Within HSEsol, tetragonal ZrRuPdGa(100) [I-4m2, #119] (8.4-Å-thick slab) is found to have a calculated electronic band gap of 0.00 eV. monoclinic Pd<sub>7</sub>Ni<sub>5</sub> [C2/m, #12] was studied in PBEsol, where its calculated electronic band gap equals 0.00 eV. Within PBEsol, monoclinic SrIn [C2/m, #12] is found to have a calculated electronic band gap of 0.00 eV. trigonal TiVN [P3m1, #156] was studied in PBEsol, where its calculated electronic band gap equals 0.00 eV. An atomically thin sheet of Mo<sub>2</sub>SeS<sub>3</sub> was studied in SCAN, where its calculated electronic band gap equals 1.73 eV. A (11-20) film of ScInAl (about 14 Å thick, with Ga for the outermost Al) was studied in r2SCAN, where its calculated electronic band gap equals 0.00 eV. Within HSE06, tetragonal SrAc<sub>2</sub>S<sub>2</sub>H<sub>4</sub>(100) [I4/mmm, #139] (6.2-Å-thick slab) is found to have a calculated electronic band gap of 1.53 eV. A film with its surfaces parallel to the (11-20) planes of CaLaPd<sub>4</sub>Ga<sub>2</sub> (ca. 9 Å thick) was studied in HSE06, where its calculated electronic band gap equals 0.00 eV.